Computed values

GGA-PBEsol gives WAl (Cmmm) an electronic density of states near the Fermi level (within about 0.2 eV) of 0.469 states/eV per atom and a mean Fermi speed of 7.205 10⁵ m/s.

r²SCAN predicts that In4 Ni1 (I4/mmm) has an electronic density of states near the Fermi level (within about 0.2 eV) of 0.403 states/eV per atom.

PET-MAD-S 1.6 (machine-learned potential) predicts that Sc4InN5 (Immm) (+1.2% uniaxial strain along [001]) has a V/N of 12 Å3/atom.

GGA-PBEsol predicts that Co1 Hf1 Ni1 Si2 (P42/mmc) has a V/N of 13 Å3/atom.